We ran r²SCAN on NbCu₂Al (P6₃/mmc, no. 194) and found that its electronic DOS in a window of about ±0.2 eV centered on the Fermi energy is 0.294 states/eV per atom.
We ran GGA-PBEsol on Ti₆InSn (Pmm2, no. 25) and found that its electronic DOS in a window of about ±0.2 eV centered on the Fermi energy is 1.013 states/eV per atom.
We ran HSE on Fe₆CGe₂ (P6̄2m, no. 189) (remark: doubtful: the cell isn't fully relaxed) and found that its electronic DOS in a window of about ±0.2 eV centered on the Fermi energy is 0.482 states/eV per atom, its spin polarization near EF is -46.09 % and its largest single-site spin moment (m_max) is 3.175 μB.
When NbRu3 (I4/mmm) is calculated with LDA, the electronic DOS in a window of about ±0.2 eV centered on the Fermi energy is 1.079 states/eV per atom and the mean magnitude of the group velocity on the Fermi surface is 4.354 10⁵ m/s.